DFT results

α-quartz SiO2(0001) with a geminal silanol density of 9.7 nm⁻², after 9.7 nm⁻² of surface OH was swapped for Cl (surface unit cell of 1.44 nm²) was studied in r²SCAN+rVV10 (remark: a rebuilt layer, which a real surface needn't reach; from a provisional projection), where its average ICOHP per intact Si–O backbond prior to modification, for raised surface Si coordinated to 2 added Cl equals -9.14 eV and its ⟨ICOHP⟩ of intact Si–O back bonds after modification (lifted surface Si carrying 2 added Cl) equals -8.57 eV.
Within rev-vdW-DF2, the reaction Ru(dmpd)2* → Ru(CH3C(CH)CHC(CH2)CH3)(dmpd)* + H* on Ru(10-15) precovered with 11.8 H per nm² (1.69 nm² cell, dmpd: 2,4-dimethylpentadienyl) (remark: this method missed its lab check on clean surfaces' barriers; an adsorbed state may be short-lived) is found to have an activation energy from the adsorbed reactant of 0.02 eV.
the reaction Al(CH3CH(CH2)CH3)(iPr-amd)* → Al(CH3CH(CH2)CH3)* + iPr-amd* on Al/Cu-terminated θ-CuAl2(101) (iPr-amd: N,N'-diisopropylacetamidinate) was studied in harmonic transition-state theory on rev-vdW-DF2 (remark: this method missed its lab check on barriers; the barrier may be too low, as DFT didn't follow the whole path), where its log10 kf(200 °C) in s⁻¹ equals 0.6, its log10 kf(300 °C) in s⁻¹ equals 2.8, its log10 kf(400 °C) in s⁻¹ equals 4.3 and its base-10 logarithm of the per-site reverse rate constant in s⁻¹ at 300 °C and unit coverages equals 5.2.
Within rev-vdW-DF2 on r²SCAN+rVV10 geometries, one Ne atom in amorphous-phase TiSi2O6 (at one cell's bottleneck, in a ring of 2 Ti, 4 Si and 6 O atoms, centred 1.91 Å from the nearest atom of the undisturbed glass, closest contact Ne to O 2.45 Å) (remark: not checked against measurements; a learned potential made the glass) is found to have an Ea for permeation (highest transition state on the easiest route through the glass vs. the free gas) of 0.52 eV.
An O atom (bonded to H and C; donating an H bond to O) of intact adsorbed HCOOH on OH-terminated m-HfO2(001) (7.6 bridging OH nm⁻²) (surface coverage 0.95 nm⁻²) was studied in HSE06 ΔSCF on r²SCAN+rVV10 geometries (remark: not checked against measurements; at best metastable, as a reacted form is lower), where its O 1s binding energy shift relative to O bonded to H and C in gas-phase HCOOH equals -1.59 eV.
The reaction Ti-O + HBr → Ti-Br + H-O of one molecule with one Ti-O bond in amorphous-phase TiO2 (breaking one 2.08 Å bond picked so that both TS and product lie low in energy, where the target Ti has 5 bonds to O and the outgoing O has 2 to Ti meeting at 143°) was studied in r²SCAN on r²SCAN+rVV10 geometries (remark: the same calculation in r2SCAN+rVV10 missed its lab check on reaction energies; a learned potential made the glass; other bonds change too; the search is unsure in glasses with a metal; the molecule falls apart with no barrier; the attacked bond doesn't fully break), where its net reaction energy E_rxn (reference: molecule in vacuum and empty glass matrix, negative values favorable) equals -0.05 eV.
Within harmonic transition-state theory on optB88-vdW//rev-vdW-DF2, the reaction Mo(CH2CHCH2)Cp(CO)2* + O* → Mo(CH2CHCH2)Cp(CO)* + CO2* on Mo(111) (remark: the same calculation in rev-vdW-DF2 missed its lab check on barriers; an adsorbate's ring lies on the surface, and has nearly left its metal; the barrier may be far too high, as the path may not begin at the reactant's lowest pose; only an estimate, as no saddle converged) is found to have a base-10 logarithm of the per-site reverse rate constant in s⁻¹ at 300 °C and unit coverages of -0.8.
Within HSE06 ΔSCF, an O atom (bonded to 1 Ga at 1.85 Å and 2 Hf at 2.00 to 2.15 Å; 0.4 Å into the amorphous HfO2 from the interface) in a stack of amorphous HfO2 on an amorphous In3GaZn2O8 substrate (remark: atoms' shifts narrowly missed their lab check; one small model of the interface) is found to have a ΔBE(O 1s) vs. the amorphous HfO2 interior mean of 0.69 eV.
Within ωB97M-V//ωB97X-D3(BJ), the gas-phase dissociative ionization e⁻ + Pt(NH2)(acac) → Pt(acac) + NH2⁺ + 2 e⁻ (acac: acetylacetonato) (remark: not checked against measurements) is found to have a thermochemical onset at 0 K of 14.61 eV.
Within DD-PBE0 on HSE06 geometries, Mn on Sn's site in rutile SnO2 in P42/mnm (charge -1, spin 2, about C2h symmetry, nucleus: Sn with 6 O at 2.01 to 2.09 Å, 3.16 Å from the atom with the most spin, mean of 2 alike) (remark: the isotropic part lacks core polarization) is found to have an isotropic component of the tin-119 hyperfine tensor of -47.9 MHz and an anisotropic ¹¹⁹Sn hyperfine coupling constant b (A∥ = a + 2b) of -1.51 MHz.
Within HSE06, interstitial H near the interface of Al2O3 on Ge(001) (3.9 Å into the Ge from interface 1, the upper (001) face of Ge against Al2O3, bonded to 2 Ge at charge +1, bonded to 1 Ge at charge -1) (remark: one site in one model) is found to have a net magnetic moment (spin only) in charge state 0 of 1 μB, a d_min of the H atom (bond to Ge, q = 0) of 1.669 angstrom, an IAO-based partial atomic charge on H at total charge 0 of -0.07 e and a Hirshfeld spin population of the most spin-polarized atom, Ge, charge state 0 of 0.23 μB.
Within BEEF-vdW on rev-vdW-DF2 geometries, an ordered monolayer of the alkyne C10H18 (R-C≡CH → RCC* + ½ H2, R = octyl) on clean Ta(110) (coverage 5.21 molecules nm⁻², 2 per surface cell) (remark: this kind of calculation missed its lab check; such changes were mostly too negative) is found to have an overlayer-induced change in work function ΔW of -0.79 eV.
the transition state of the gas-phase protolysis Nb((CH3)3CN)(N(CH3)2)3 + N2H4 → Nb((CH3)3CN)(N(CH3)2)2(NH2NH) + HN(CH3)2 (singlet path) was studied in ωB97X-D3(BJ), where its d(Nb–N) of the breaking bond equals 2.27 angstrom, its Nb–N Mayer BO (bond being broken) equals 0.48, its d(H–N) of the breaking bond equals 1.19 angstrom, its H–N Mayer BO (bond being broken) equals 0.58, its Nb-N distance (forming bond) equals 2.28 angstrom and its MBO of the forming Nb–N bond equals 0.64.
Cr at the Mo(110)/β-Si3N4(0001) coincidence interface (1 solute per 1.05 nm², 15:2 surface unit cell match, twist angle 19.5°, Si3N4 strain 3.6% and 1.5%) was studied in RPBE (remark: not checked against measurements; an idealized interface, with no sites tried inside the Si3N4), where its ΔE_seg for the most stable segregation site, bulk Mo substitutional reference (negative = attractive) equals -0.38 eV.
The point defect Au(Ga) in zinc-blende GaAs (neutral charge state, spin moment 2 μB, defect density 1×10²⁰ cm⁻³) was studied in r²SCAN + T-matrix and Boltzmann transport (remark: this method missed its lab check; leaves out scattering by the defect's spin or reorientation; rough, as its electronic state depends on the k-points; sensitive to a small gap between the defect's levels), where its average inverse relaxation time for phonon-defect scattering at 0.5 THz (mass term only) equals 0.040 ns⁻¹, its average inverse relaxation time for phonon-defect scattering at 1 THz (mass term only) equals 1.1 ns⁻¹, its average inverse relaxation time for phonon-defect scattering at 1.5 THz (mass term only) equals 24 ns⁻¹, its average inverse relaxation time for phonon-defect scattering at 2 THz (mass term only) equals 63 ns⁻¹, its average inverse relaxation time for phonon-defect scattering at 3 THz (mass term only) equals 25 ns⁻¹ and its average inverse relaxation time for phonon-defect scattering at 4 THz (mass term only) equals 9.1 ns⁻¹.
4H-SiC (P63mc) with N on 0.781% of the Si sites (3.8×10²⁰ cm⁻³) (periodic array of neutral dopants, site beside 4 C (quasi-cubic), at the undoped r2SCAN lattice, site symmetry m, no spin-orbit coupling) was studied in r2SCAN (remark: not checked against measurements; another form is close in energy, and other methods may prefer it), where its N contribution to the conduction band minimum equals 0.9 % and its conduction band edge spin splitting (minority minus majority) equals 0.011 eV.